According to HISS, the (100) surface plane of tetragonal NiNa2RbO2 [I4/mmm, #139] (6.9 Å slab) (remark: doubtful: this k-mesh is coarse for a metal) has an E_vac − E_VBM of 3.66 eV.

At the r2SCAN level, Pb substituting for In in In2GaP2Sb [I-4m2] (1 in 10) shows a unit-cell edge length a of 4.227 Å, a unit-cell edge length c of 18.14 Å, a mean distance between the dopant and its 4 nearest neighbours of 2.806 Å and a volume change per atom of 1.541 %.

At the vdW-DF2 level, Ir-site Ni in rhombohedral Al2IrLa [R3m, #160] (1/16 substitution) (remark: doubtful: it includes the strain energy of another functional's geometry) shows a substitution energy E_sub of 1.15 eV.

At the PBEsol level, the (001) surface plane of tetragonal PrNaO2 [I4_1/amd, #141] (5.4 Å slab) shows a net magnetic moment μ of 0.50 μB/atom.